Calculations on Ag2IrWO6 (R-3) with r²SCAN yield a formation enthalpy of -1.14 eV per atom.